Computed values

DFT (r2SCAN) gives tetragonal yttrium manganese cobalt silicide (Y2MnCoSi2) in P-4m2 a 4d orbital population per Y atom (occupied states) of 2.2, a DOS-weighted average of E − E_F over occupied Y 4d states of -2.16 eV, a 3d orbital population per Mn atom (occupied states) of 5.6, a DOS-weighted average of E − E_F over occupied Mn 3d states of -3.13 eV, a 3d orbital population per Co atom (occupied states) of 7.9 and a DOS-weighted average of E − E_F over occupied Co 3d states of -2.10 eV.

r²SCAN+rVV10 predicts that triclinic C26H36Cd2N2S6 in P-1 has a 2p orbital population per N atom (occupied states) of 2.3, a normalized first moment of the occupied N 2p projected density of states about the VBM of -7.73 eV, a 1s orbital population per H atom (occupied states) of 0.7, a normalized first moment of the occupied H 1s projected density of states about the VBM of -6.83 eV, a 4d orbital population per Cd atom (occupied states) of 10 and a normalized first moment of the occupied Cd 4d projected density of states about the VBM of -8.11 eV.